1. beta-Ga2O3 [C2/m], Tc on Ga's site, charge +1, spin 3/2, on the Ga site with 6 O at a mean 2.00 Å, about Cs symmetry: PBEsol on HSE06 geometries combined contribution of all gallium atoms to the net spin magnetisation 0.09 electrons, combined contribution of all oxygen atoms to the net spin magnetisation 0.66 electrons, combined contribution of all technetium atoms to the net spin magnetisation 2.25 electrons
2. wurtzite GaN [P63mc, no. 186], Pt_i, charge state +1, total spin 1/2, approximate point group C1: HSE combined contribution of all gallium atoms to the net spin magnetisation 0.00 electrons, combined contribution of all nitrogen atoms to the net spin magnetisation 0.66 electrons, combined contribution of all platinum atoms to the net spin magnetisation 0.34 electrons
3. zinc-blende GaP [F-43m], S on P's site next to a vacancy of Ga, charge -1, spin 1/2, about Cs symmetry: DD-PBE0 on HSE06 geometries combined contribution of all gallium atoms to the net spin magnetisation 0.11 electrons, combined contribution of all phosphorus atoms to the net spin magnetisation 0.88 electrons, combined contribution of all sulfur atoms to the net spin magnetisation 0.01 electrons